Computed values

monoclinic Ga₂O₃, Li_Ga–Ti_Ga pair, charge +1, spin 1, on the Ga site with 4 O at a mean 1.84 Å and the Ga site with 6 O at a mean 2.00 Å, about C1 symmetry, nucleus: Ti with 6 O at 1.75 to 2.21 Å, part of the defect, 4.55 Å from the atom with the most spin by PBEsol on HSE06 geometries (remark: not checked against measurements; the sign means little, as η is near 1) → quadrupole coupling constant eQV_zz/h for titanium-47 29.5 MHz
rutile TiO₂ [P4₂/mnm, no. 136], Al_Ti–F_O pair, charge -1, spin 1/2, about C1 symmetry, nucleus: Ti with 6 O at 1.92 to 2.00 Å, 3.57 Å from the atom with the most spin, mean of 2 alike by r2SCAN on HSE06 geometries (remark: not checked against measurements) → quadrupole coupling constant eQV_zz/h for titanium-47 -12.8 MHz